optB86b-vdW on r2SCAN geometries predicts that Ag migration by the interstitial mechanism in MoSi2 (I4/mmm) (remark: not checked against measurements) has a migration barrier (within the (001) plane) of 2.47 eV and a migration barrier (in all three dimensions) of 3.08 eV.
binary-encounter-Bethe (BEB) theory on Hartree-Fock orbitals with an ωB97M-V threshold gives gaseous SiI(OMe) (name: iodo(methoxo)silicon) (remark: not checked against measurements) a total electron-impact ionization cross section at 70 eV of 12.5 Å², a total electron-impact ionization cross section at 100 eV of 11.8 Å², a total electron-impact ionization cross section at 200 eV of 8.94 Å², a total electron-impact ionization cross section at 500 eV of 5.09 Å² and a total electron-impact ionization cross section at 1000 eV of 3.05 Å².
PBEsol ΔSCF on r2SCAN+rVV10 geometries predicts that a C atom (bonded to 3 H and N; one of 4 alike) of intact adsorbed SiMe2(NMe2)2 on amorphous HfO2 surface at a coverage of 6.7 OH per nm² (surface concentration Γ = 0.84 nm⁻²) (remark: not checked against measurements; one small patch, and a learned potential made the glass) has a core-level C 1s binding-energy shift (relative to C bonded to 3 H and N in gaseous SiMe2(NMe2)2) of -1.15 eV.
DFT (r2SCAN) gives C on Si's site next to interstitial H in beta-Si3N4 (P63/m) (net spin 0 μB at charge +1 and 1 μB at charge 0) (remark: one charge is never the lowest (negative U); one vibration describes it poorly; such values missed their lab check) a Huang Rhys factor (charge +1, from the geometry of charge 0) of 10, an effective phonon energy (charge +1, along the +1/0 configuration coordinate) of 119 meV, a Huang Rhys factor (charge 0, from the geometry of charge +1) of 7.9, an effective phonon energy (charge 0, along the +1/0 configuration coordinate) of 122 meV, an emission width at 0 K (electron capture at charge +1) of 0.49 eV and an emission width at 0 K (hole capture at charge 0) of 0.59 eV.
rev-vdW-DF2 gives the reaction ZrCpCl2* → ZrCl2* + (Cp)* on Si-terminated ZrSi2(021) (axes c < a < b) (remark: this method puts whole depositions too far uphill) a reaction energy (each species adsorbed separately) of 1.08 eV.
hybrid DFT (HSE06) gives a Ge dangling bond (backed by three Ge) near the interface of GeO2 on Ge(001) (1.5 Å into the Ge from interface 2) (remark: one site in one model; one charge is only metastable; this method failed its lab check on Si and SiC) a transition level above valence band of Ge (+1/0) of -0.50 eV, a transition level below conduction band of Ge (+1/0) of 1.16 eV, a transition level above valence band of amorphous GeO2 (+1/0) of 2.67 eV and a transition level below conduction band of amorphous GeO2 (+1/0) of 2.51 eV.
optB88-vdW//r2SCAN+rVV10 predicts that bis(tert-butylimido)bis(dimethylamido)molybdenum adsorbed on amorphous MoO3 slab with a surface OH density of 4.1 per nm², modeling the native oxide on molybdenum (surface cell area 1.46 nm²) (remark: not checked against measurements; an electron probably moves on adsorption; its electronic state is in doubt; one patch of a glass that a learned potential made; the adsorbed molecule is an ion) has a molecular adsorption energy (negative if bound) of -1.75 eV.
DFT (LDA) gives wurtzite AlN with Lu on 16.7% of the cation sites ((0001) film at +3% biaxial strain, one quasi-random Al40Lu8N48 cell) (remark: the same calculation in r2SCAN+rVV10 missed its lab check) an electromechanical coupling kt² of 25.6 %.
transition-state theory on HSE06-D3(BJ)//r2SCAN+rVV10 gives the reaction MoOCl4 → MoOCl4* (with its Mo=O added across a bond of the surface's Si, which opens) on α-cristobalite SiO2(101) with 4.9 Si-H per nm² (1.63 nm² cell, gas at 10 Pa) (remark: r2SCAN+rVV10 missed its lab check on sticking probabilities; with estimated vibrations) a log10 of the rate constant of the reaction from the adsorbed state in s⁻¹ (250 °C) of -5.2.
PBEsol on r2SCAN+rVV10 geometries gives a free-standing (101) film of 2 cation layers cut from tetragonal (P42/nmc) ZrO2 (indexed on a 3.6 × 3.6 × 5.2 Å cell, with 4 × (O replaced by 2 F) on each face per 45 Å² cell) (remark: not checked against measurements) an energy of the crystal that it was cut from relative to the bulk monoclinic (P21/c) phase of 78.7 meV per cation.
DFT (r2SCAN) gives the 11 non-hydroxyl O atoms (those within 4 Å of the defect) at interstitial H (charge -1; as a hydroxyl; nearest metals Zn at 2.4 Å, Zn at 2.4 Å, Zn at 2.6 Å, Zn at 2.7 Å and In at 2.7 Å) in non-crystalline In–Ga–Zn oxide with [In]:[Ga]:[Zn] = 1:3:6 (remark: not checked against measurements; a learned potential made the glass; it may ionize in a larger cell; metals trap two of the electrons, and in HSE06 such forms are almost never as stable as charge +1; without the cell's charged background, about 0.2 eV higher per unit of positive charge) a mean initial-state O 1s binding-energy shift (relative to the same atoms without the defect) of -0.07 eV.
r2SCAN+rVV10 predicts that a 3-layer stack of BN in Ab Bc Cb stacking (sites lettered from the bottom, anions in capitals) (remark: not checked against measurements) has a theoretical band gap of 4.8 eV.
transition-state theory with Eckart tunneling on ωB97M-V//ωB97X-D3(BJ) (ωB97X-V for some structures) gives the ligand-exchange pathway from WF6 + BH3 to WHF5 + BH2F in the gas phase (remark: not checked against measurements) a log10 of the reaction probability per collision (100 °C, high-pressure limit) of -7.9, a log10 of the reaction probability per collision (200 °C, high-pressure limit) of -7.0, a log10 of the reaction probability per collision (300 °C, high-pressure limit) of -6.3 and a log10 of the reaction probability per collision (400 °C, high-pressure limit) of -5.9.
DFT-PBEsol gives D011 Al3Ni (remark: not checked against measurements) a Fermi surface area summed over both spins of 20.6 Å⁻², a mean Fermi velocity of 7.36 ×10⁵ m/s and a density of states at the Fermi level of 0.289 states/(eV atom).
CCSD(T)//ωB97X-D3(BJ) predicts that gaseous SiH2ClBr (name: bromochlorosilane) has a vertical ionization energy of 11.15 eV and an adiabatic ionization energy of 10.78 eV.
ωB97X-D3(BJ) gives the reaction of RuF5 with SiH4 to form Ru(SiH3)F4 and HF in the gas phase (remark: spin-contaminated; a species has a lower, rearranged form; a species is a high-lying doublet, not what would really form) a reaction entropy at 298 K and 1 bar of 21.5 J/(mol K) and a zero-point contribution to the reaction enthalpy of 1.7 kJ/mol.
DFT (r2SCAN) predicts that Al at the coincidence interface of Mo(110) with N-terminated wurtzite AlN(000-1) (substituting on the most compressed Mo site, one solute atom per 0.84 nm², matched at 6:5 surface cells, rotated by 19.5°, AlN strained by 1.4% and -0.6%) (remark: not checked against measurements; an idealized interface, with no sites tried inside the AlN) has a segregation energy from a substitutional site in bulk Mo (negative if bound) of 0.10 eV.
rev-vdW-DF2 gives the loss of one H atom from adsorbed CCHCH2CHCCH2CH2CHO to the Ir(111) surface, leaving CCHCH2CHCCH2CH2CO* and H* (remark: this method missed its lab check) an activation barrier from the adsorbed reactant of 0.16 eV.
r2SCAN + Landauer transport predicts that Ag at the [1-10]-tilt Σ11 (113) symmetric grain boundary in fcc Cu (occupying Cu lattice sites, 4.72 solutes per nm²) (remark: this method missed its lab check on pure metals' clean boundaries; may not be converged) has a specific resistance added to the clean boundary's of 0.0199 fΩ m², a specific resistance of 0.0849 fΩ m², a mean electron reflection probability of 8.78 % and a Landauer conductance per area of 1.035 ×10¹⁵ S/m².
r2SCAN+rVV10 gives polar orthorhombic (Pca21) ZrO2 with Y on 6.25% of the cation sites, Gd on 6.25% of the cation sites and compensating vacancies on 3.12% of the O sites (stress-free, one quasi-random Zr28Y2Gd2O62 cell) (remark: a more distorted form of the stress-free polar phase is lower) an effective coordination number of O of 3.3 and a mean bond length of O of 2.150 Å.
scalar-relativistic r2SCAN predicts that an isolated V⁰–Rb⁰ atom pair (most stable electronic state found) has a highest occupied orbital energy (0.25 Å apart) of -2.59 eV, a highest occupied orbital energy (0.3 Å apart) of -4.05 eV, a highest occupied orbital energy (0.35 Å apart) of -3.28 eV, a highest occupied orbital energy (0.4 Å apart) of -3.43 eV, a highest occupied orbital energy (0.45 Å apart) of -3.22 eV and a highest occupied orbital energy (0.5 Å apart) of -3.36 eV.
RPBE on rev-vdW-DF2 geometries gives one Na atom on suspended single-layer 1H-NbS2 with two vertically aligned S vacancies, one per face (remark: the same calculation in r2SCAN+rVV10 missed its lab check; a lower state that displaces an atom of the sheet isn't counted) a binding energy (at its deepest site, against the free atom, positive if bound) of 2.49 eV and an energy relative to an adatom on the pristine sheet (at its deepest site) of 0.37 eV.
ωB97M-V//ωB97X-D3(BJ) gives gaseous NC4H8 (name: the neutral radical of the pyrrolidino ligand) a change in the cation's energy on relaxing from the neutral's geometry (the cation is rearranged) of -3.79 eV and a change in the anion's energy on relaxing from the neutral's geometry of -0.36 eV.
rev-vdW-DF2 predicts that CN adsorbed on Ru(10-11) (supercell area of 0.93 nm²) (remark: a forced packing, past saturation) has a mean formation energy per adsorbate (11.9 per nm², against CH4(g), NH3(g) and H2(g)) of 2.52 eV and a mean formation energy per adsorbate (15.1 per nm², against CH4(g), NH3(g) and H2(g)) of 3.13 eV.